Calculations on the Pt(Zr) defect (3-fold site) in hexagonal zirconium monoxide (P-62m, hexagonal) (x_Pt = 16.7%) with r2SCAN yield a density of states within about 0.4 eV of the Fermi energy of 0.336 states/eV per atom.
Calculations on a two-dimensional crystal of NbWTe4 with r2SCAN (remark: doubtful: the cell and its end members may not have kept one structure) yield an alloy formation energy referenced to the corresponding WTe2 and NbTe2 sheets of 7.655 meV/atom.
Calculations on the B(C) defect in Hf3CSb (Cmcm, orthorhombic) (sublattice concentration 1/6) with r2SCAN yield a substitution energy E_sub of 0.69 eV.
Calculations on Ba2RuAlO6 (Fm-3m, cubic) with SOGGA (remark: not the ground state; doubtful: the moment doesn't fit the electron count, so bands are partly filled on this k-mesh) yield a highest spin moment of any atom of 1.746 μB.
Calculations on AlGa5Si6P6 (Cm, monoclinic) with LDA (remark: doubtful: it includes the strain energy of another functional's geometry) yield a formation energy referenced to the R3m phases of AlSiP and GaSiP of -2.622 meV/atom.
Calculations on a neutral Pt vacancy (site 2 of 4) in Ca2Pt7GaSi3 (I-4m2) (26-atom cell) with r2SCAN yield a density of states within about 0.4 eV of the Fermi energy of 0.271 states/eV per atom.
Measurements on TlAsTe2 (amorphous) find an optical gap of 0.62 eV (300 K). Calculations on TlAsTe2 (R3m) with rev-vdW-DF2 yield a computed largest energy gap near the Fermi level of 0.268 eV and a computed gap between the highest occupied and lowest unoccupied levels of 0.268 eV.
With HSE06, we obtain for Sc3BiTe2 (Immm, orthorhombic) (remark: doubtful: it includes the strain energy of another functional's geometry) an E_form of -1.12 eV/atom.
With PBEsol, we obtain for Y4Ir3Cu (P4/mmm, tetragonal) a density of states within about 0.4 eV of the Fermi energy of 0.515 states/eV per atom.
Calculations on LaYBC2 (I4mm, tetragonal) with PBEsol yield an E_form of -0.36 eV/atom.
With HSE06, we obtain for a neutral He interstitial in K2FeO6I (Fm-3m) (40-atom cell, from the pure elements) (remark: not the ground state; doubtful: it includes the strain energy of another functional's geometry) a ΔE_f of 1.83 eV.
With r2SCAN, we obtain for a (10-10)-oriented Mn2Ga2Ge surface (P-3m1, trigonal) (3.5 Å slab) an electron work function of 4.14 eV.